Calculated properties

| Crystal | Space group | Theory | Shear modulus of elasticity [GPa] | E-modulus [GPa] | Poisson's ratio | Density [g/cm^3] | K [GPa] | A^U |
|---|---|---|---|---|---|---|---|---|
| Fe2CoSn3 | Cmmm, no. 65 | r²SCAN | 48.7 | 124 | 0.28 | 7.99 | 92.6 | 0.35 |
| C12H20N10O6Zn | P-1 | r²SCAN+rVV10 | 7.3 | 20.0 | 0.36 | 1.70 | 15.0 | 12 |